Simulation summary

At the r2SCAN+rVV10 level, a substrate-free film of 8 cation planes cut parallel to (100) from a halite-type MgO crystal (Fm-3m) (2×2 slab, coverage of 2 HCl per 35 Å² on each face) (remark: the same calculation in HSE06 missed its lab check; sensitive to the arrangement of H; the k-mesh can miss a band edge) shows a bulk-referenced ionization potential on the side with the higher vacuum level of 9.74 eV and an IE from the bulk valence band edge (lower-E_vac face) of 8.10 eV. At the rev-vdW-DF2 level, gaseous GaC8ClH19N, the monomer of Ga2(NEt2)2(tBu)2Cl2 (from the crystal with space group P-1, 1 formula unit per primitive cell) shows a dipole moment of 3.06 D and a lowest harmonic vibrational wavenumber of 19 cm^-1. At the r2SCAN+rVV10 level, the (10-10)-oriented 180° domain wall in Al₀.₅₇₄Mg₀.₂₁₃Ti₀.₂₁₃N with the wurtzite structure (zigzag inversion domain boundary (IDB*), single random configuration of 216 sites) shows an a_single-domain of 3.214 angstrom and a single-domain lattice constant c of 4.984 angstrom. According to CCSD(T)//ωB97X-D3(BJ), the gas-phase dissociative electron attachment e⁻ + TeH(OSiMe3) → Te(OSiMe3) + H⁻ (remark: not checked against measurements) has an Eth (thermochemical, 0 K) of 1.88 eV. According to scalar-relativistic r2SCAN, a neutral Xe atom interacting with a neutral Os atom in vacuum (collision treated classically, repulsive wall only, lowest state found, as a function of relative translational energy) (remark: not checked against measurements) has a cross section for momentum transfer at an energy of 100 eV of 5.82 Å², a cross section for momentum transfer at an energy of 300 eV of 3.82 Å², a cross section for momentum transfer at an energy of 1000 eV of 2.20 Å² and a cross section for momentum transfer at an energy of 3000 eV of 1.24 Å². According to RPBE//r2SCAN+rVV10, the removal of one surface atom as SiCl2(g) on Cl-terminated Si(111) (one Cl per top Si atom) with 3.5 Cl per nm² additionally adsorbed (simulation cell with a 1.15 nm² cross-section parallel to the surface) (remark: not checked against measurements; a rebuilt layer, which a real surface needn't reach; an upper bound) has a lowest-energy removal cost among the sites examined, any ligands taken off the surface of 0.99 eV. At the PBE0-D3(BJ)//ωB97X-D3(BJ) level, the gas-phase dissociative electron attachment e⁻ + c-C3F6O → C3F5O⁻ (SMILES FC(F)(F)[C]1OC1(F)F) + F (parent molecule: hexafluoropropylene oxide) (remark: not checked against measurements) shows an Eth (thermochemical, 0 K) of 2.52 eV. At the HISS level, Hg substituting for Ga in wurtzite gallium mononitride (space group P6₃mc) (spin state with total moment 2 μB for defect charge +1 and 1 μB for defect charge 0) (remark: such values missed their lab check) shows a photoluminescence linewidth at 0 K for recombination of a conduction-band electron with the defect in charge state +1 of 0.36 eV. At the one-shot HSE06 on r2SCAN+rVV10 orbitals and geometries level, a polar o-phase (Pca21) Hf₀.₅Zr₀.₅O₂ (010) film with 2 layers of metal ions and vacuum on both sides ([001] polar axis, Hf and Zr on alternating atomic planes, H₂O adsorbed on both surfaces at 2 per 27 Å² each) (remark: the same calculation in r2SCAN+rVV10 missed its lab check; rough, as the bare film leaves this phase) shows a ΔE per adsorbed H₂O with respect to the clean film (negative when adsorption is favored) of -1.331 eV. At the scalar-relativistic ωB97M-V level, a neutral He atom interacting with a neutral Re atom in vacuum (lowest-energy electronic solution found, vs. two non-interacting atoms) (remark: not checked against measurements; lacks spin-orbit coupling, which matters here) shows an energy relative to the separated atoms at R = 0.6 Å of 143.2 eV, an energy relative to the separated atoms at R = 0.7 Å of 84.63 eV, an energy relative to the separated atoms at R = 0.8 Å of 51.87 eV, an energy relative to the separated atoms at R = 0.9 Å of 32.49 eV, an energy relative to the separated atoms at R = 1 Å of 20.67 eV and an energy relative to the separated atoms at R = 1.1 Å of 13.23 eV. According to B2GP-PLYP-D3(BJ)//ωB97X-D3(BJ), the gas-phase dissociation MoCl5(NHtBu) → MoCl4(NHtBu) + Cl (remark: not checked against measurements; the neutral has a lower form) has a BDE at 0 K of 1.61 eV. According to r2SCAN ΔSCF, an O atom (neighbours Zn at 1.91 Å (which has 5 O), Zn at 2.03 Å (3 O), In at 2.09 Å (5 O), Zn at 2.36 Å (5 O); 2.6 Å from the defect) at interstitial H (charge -1; as H on metal; nearest metals Zn at 1.6 Å, In at 1.8 Å, Zn at 3.0 Å, Ga at 3.2 Å and In at 3.3 Å) in InGaZnO₄ quenched into the amorphous state at 270 K ps⁻¹ (remark: not checked against measurements; a learned potential made the glass; usually not the lowest form at this charge; includes a lasting rearrangement of the glass; without the cell's charged background, about 0.2 eV higher per unit of positive charge) has an O 1s core-level shift (CLS) from the mean O binding energy in the pristine film of -1.16 eV. According to r2SCAN+rVV10, the band of the symmetric N-H stretch of weakly hydrogen-bonded NH2 bonded to Si (5 modes per cell) at the reacting site before the step N-H* + Hf(NMe2)4 → N-Hf(NMe2)3* + HNMe2 on β-Si3N4(0001) with 6.0 NH2 and 6.0 NH per nm² (1.5 nm² cell) has an average length of the bonds undergoing the stretching vibration of 1.011 angstrom, a longitudinal interatomic force constant (Cartesian IFC) of the bond of 41.8 eV/Å² and a H···N hydrogen bond distance of 2.24 angstrom. According to ωB97M-V//r2SCAN+rVV10, Sn(NMe2)4 adsorbed on α-quartz SiO2(0001) with 9.7 geminal silanols per nm² (coverage 0.70 per nm², reacted: SnC8H26N4 (with H2 from the surface, on O)) (remark: the same calculation in r2SCAN+rVV10 missed its lab check; other products may be lower) has a reactive adsorption energy relative to the gas-phase molecule (negative = exothermic) of -1.87 eV. At the DFT-PBEsol level, polar orthorhombic (Pca21) HfO2 with Co on 6.25% of the cation sites and compensating vacancies on 3.12% of the O sites (stress-free, one quasi-random Hf30Co2O62 cell, uniform polarization reversal with the polar and spacer layers swapping roles) (remark: not checked against measurements) shows an energy barrier to polarisation reversal, ΔEb of 69.1 meV per formula unit, an energy offset of the reversed-polarization state from the starting state, without dopant migration of 42.3 meV per formula unit and a Psp (half the switching charge along c) of 48.3 μC/cm². At the hybrid DFT (HSE06) level, polar orthorhombic (Pca21) ZrO2 with V on 12.5% of the cation sites and N on 6.25% of the anion sites (stress-free, one quasi-random Zr28V4O60N4 cell) (remark: the polar phase is strongly distorted; a more distorted form of the stress-free polar phase is lower) shows a mean static relative permittivity at constant strain of 28.4, a low-frequency dielectric constant along [100], the long axis, at constant strain of 21.3, a static dielectric constant along b at fixed strain of 31.1 and a clamped static relative permittivity along the polar axis c of 32.8. At the ωB97X-D3(BJ) level, the silyl-transfer reaction ZnCl₂ + Si₂H₆ → Zn(SiH₃)Cl + SiH₃Cl in the gas phase shows a reaction entropy ΔSr (298 K, 1 bar) of 12.0 J/(mol K) and a reaction zero-point energy change ΔE_ZPE of 1.6 kJ/mol. According to DFT (r2SCAN), an In atom (bonded to 5 O; 3.67 Å from the defect) at an O vacancy (charge +2; the missing O was bonded to 3 In and 1 Zn; nearest metals In at 2.0 Å, In at 2.2 Å, In at 2.6 Å, Zn at 2.8 Å and Zn at 2.9 Å) in amorphous indium zinc oxide with an atomic In:Zn ratio of 1:3 (remark: such values missed their lab check, which had only other elements; a learned potential made the glass; includes a lasting rearrangement of the glass) has a ¹¹⁵In nuclear quadrupole coupling constant (C_Q) of 198 MHz and a η (EFG) of 0.81. According to r2SCAN+rVV10 with PBEsol's Born charges and ε∞, rutile TiO2 with 3 Ga for Ti and 1 interstitial Ga in 12 formula units (lowest arrangement found, stress-free, space group P1, the ideal rutile cell's axes a ≤ b, single domain at 0 K and fixed strain) (remark: this method missed its lab check; the rutile cell can't hold a distortion that may lower it; undoped rutile TiO2 comes out much too soft) has a smallest eigenvalue of the static dielectric tensor of 48.9, an intermediate principal static relative permittivity of 58.4 and a static dielectric constant εs (largest principal component) of 86.4. According to DFT (LDA), a parallel bilayer of WSi2N4 sliding from AbBcBbA BcCaCcB to AbBcBbA CaAbAaC stacking (stacking notation starts at the bottom, capitals mark anions) (remark: the same calculation in r2SCAN+rVV10 missed its lab check) has a FK-model width of a shear domain boundary of 8.01 nm. According to LDA on r2SCAN+rVV10 geometries, a short-circuited TiN(111)/Hf₀.₅Zr₀.₅O₂(001)/TiN(111) capacitor with a polar Pca2_1 film and Ti-terminated electrodes (8 cation planes thick, ordered alloy, rock-salt TiN strained to fit the film, abrupt single-domain model, polarization counted from cubic fluorite, with 1/6 O removed for each outermost cation at its top interface, polarized away from the top interface) (remark: not checked against measurements; the film became distorted at an interface; the reference film became distorted at an interface) has a shift in the top-electrode electron injection barrier, referenced to the stoichiometric interface of -0.04 eV. At the DFT (r2SCAN) level, a Ga atom (bonded to 5 O; 2.96 Å from the defect) at an O vacancy (charge 0; the missing O was bonded to 2 In and 1 Ga; nearest metals Ga at 1.6 Å, In at 2.0 Å, In at 2.2 Å, Ga at 3.0 Å and In at 3.5 Å) in amorphous In-Ga oxide (In:Ga = 3:1) (remark: not checked against measurements; a learned potential made the glass; with the core hole its sign may differ) shows a Ga 1s binding energy shift without final-state effects, relative to the Ga average in the defect-free film of 0.20 eV and an initial-state Ga 1s core-level binding energy shift relative to the same atom in the defect-free structure of -0.05 eV. At the HSE06 on r2SCAN geometries level, an In atom (bonded to 6 O; 3.94 Å from the defect) at interstitial H (charge -1; as a hydroxyl; nearest metals Zn at 2.3 Å, Ga at 2.4 Å, Zn at 2.7 Å, In at 2.8 Å and Ga at 2.8 Å) in amorphous In-Ga-Zn-O (In:Ga:Zn = 3:1:2) (remark: such values missed their lab check, which had only other elements; a learned potential made the glass; it may ionize in a larger cell; metals trap two of the electrons, and in HSE06 such forms are almost never as stable as charge +1; includes a lasting rearrangement of the glass) shows a ¹¹⁵In nuclear quadrupole coupling constant (C_Q) of -197 MHz. According to r2SCAN+rVV10, polar orthorhombic (Pca21) HfO2 with Si on 6.25% of the cation sites ((111) film at -1% biaxial strain, one quasi-random Hf30Si2O64 cell, uniform polarization reversal through the tetragonal structure) (remark: this method missed its lab check; the tetragonal structure is distorted; real films switch at far lower fields) has an intrinsic coercive field from max. dE/dP along the path, forward switching of 11.0 MV/cm and a backward intrinsic coercive field (maximum-slope estimate from the switching path) of 10.8 MV/cm. According to r2SCAN-D4//PBE0-D3(BJ), the gas-phase reaction Hf(OH)3 → Hf(OH)2 + OH (remark: not checked against measurements) has a BDE_298 of 541.4 kJ/mol. According to vdW-DF2, HNEtMe adsorbed on Ir(111), with a quarter layer of O in fcc hollows (2×2) (molecularly adsorbed at 0.98 per nm²) has a min. d(N–Ir), adsorbate N to surface Ir of 2.34 angstrom. According to rev-vdW-DF2, an ordered monolayer of the thiol C12H10S (R-SH → RS* + ½ H2, R = biphenyl-4-yl) on bare Ru(0001) surface (areal density 3.17 nm⁻², 1-molecule supercell) (remark: this kind of calculation missed its lab check; such tilts were far too large) has a tilt angle of the tails relative to the surface normal of 48 degrees. At the DFT (r2SCAN) level, F substituting for C in 4H-carborundum (space group P6₃mc) (C_h site, net magnetic moment 1 μB at q = 0 and 0 μB at q = -1, not the lowest-energy form but a metastable one at q = 0) (remark: such values missed their lab check) shows a lattice relaxation energy in charge state 0, starting from the relaxed structure of charge state -1 of 0.49 eV, a Huang–Rhys factor for lattice relaxation after the charge-state change -1 → 0, evaluated in charge state 0 of 8.7, a 1D effective phonon energy ħΩ, charge 0, 0/-1 CCD of 51 meV, a lattice relaxation energy in charge state -1, starting from the relaxed structure of charge state 0 of 0.36 eV, a Huang–Rhys factor for lattice relaxation after the charge-state change 0 → -1, evaluated in charge state -1 of 5.9 and a 1D effective phonon energy ħΩ, charge -1, 0/-1 CCD of 52 meV. According to optB88-vdW//rev-vdW-DF2, the reaction MoCl3* → MoCl2* + Cl* on Mo/N-terminated β-Mo2N(001) (remark: this method puts whole depositions too far uphill) has a reaction energy with each species adsorbed separately of -0.36 eV. According to r2SCAN+rVV10//rev-vdW-DF2, CH₃CH adsorbed on the Rh(111) surface (remark: the same calculation in rev-vdW-DF2 missed its lab check; some starts fell apart, so it may be short-lived; the slab's lower magnetic state isn't used) has an energy of formation from CH₄(g) and H₂(g) of 1.12 eV. According to r2SCAN+rVV10, the perovskite modification of KNbO₃ (biaxially strained (001) film, ε = -2%, space group P4mm, pseudo-cubic frame with a ≤ b) (remark: not checked against measurements; the cell is polar, so this may be a frozen ferroelectric's response) has an ionic polarisation using formal charges of 29.4 μC/cm². At the HSE06 (relaxed in HSE06) level, the N dopant at the O site of amorphous Ga-Zn-O with cation ratio Ga:Zn = 1:2 (O site with bonds to Ga (1.83, 1.85 Å) and Zn (1.99 Å) before defect formation, εF at the CBM, μ = ½E(N₂) and ½E(O₂)) (remark: a learned potential made the glass; not checked against measurements, and a related check on crystals missed; one site in one model) shows an E^f (q = +1) of 6.32 eV, an E^f (q = 0) of 4.73 eV and an E^f (q = -1) of 3.22 eV.